{"compound": "ordered In0.4Al0.6As0.6P0.4", "space_group": "R3m", "method": "PBEsol", "theoretical VBM–CBM gap [eV]": 1.29}
{"compound": "ordered Hg0.25Zn0.75Se", "space_group": "P3m1", "system": "on the lattice of HgZn3S4", "method": "HSE06", "theoretical VBM–CBM gap [eV]": 1.66}
{"compound": "Nb2 Pt1 Ta2", "space_group": "Cm", "method": "PBEsol", "theoretical VBM–CBM gap [eV]": 0.00}
{"compound": "ordered Na0.5Li0.5TaS2", "space_group": "P-3m1", "system": "-1% biaxial strain in the (0001) plane", "method": "r2SCAN", "theoretical VBM–CBM gap [eV]": 0.81}
{"compound": "Ag2 Au1 Ti1", "space_group": "Fmmm", "method": "HSE06", "theoretical VBM–CBM gap [eV]": 0.00}
{"compound": "Cu3 Ni1", "space_group": "R-3m", "method": "HSE12s", "theoretical VBM–CBM gap [eV]": 0.00, "observed": "Cu0.75Ni0.25 (alloy, Fm-3m): band gap 0 eV (metallic, no gap)"}
{"compound": "Ga2 Mg1 Ti1", "space_group": "P4/mmm", "system": "+0.8% uniaxial strain along [001]", "method": "PBEsol+DMFT", "theoretical VBM–CBM gap [eV]": 0.00}
{"compound": "Cl2 O1 Te1", "space_group": "Pca2_1", "method": "DD-r²SCANH+SOC", "theoretical VBM–CBM gap [eV]": 3.91}